[DFT (PBEsol)] tetragonal LiLa₂AuO₂Te₂ (space group P4̄m2), at the lattice parameters of LiLa₂AuO₂Se₂ (remark: doubtful): average electronic part of the relative permittivity = 9.300, mean long-wavelength refractive index = 3.050
[DFT (LDA)] monoclinic Ba₂CN₂BrI (space group Cm), 6 GPa: average electronic part of the relative permittivity = 4.019, mean long-wavelength refractive index = 2.005